cubic MnZrSr₂O₆ in Fm3̄m, La_Sr defect, 1 in 8 by vdW-DF-C09 (remark: not the ground state) → total magnetization of the cell 11 μ_B, largest atomic spin magnetic moment 2.383 μ_B
cubic InNaCs₂H₆ in Fm3̄m, V_Cs× defect, 40-atom cell by GGA-PBEsol (remark: doubtful) → total magnetization of the cell 0.210 μ_B, largest atomic spin magnetic moment 0.007 μ_B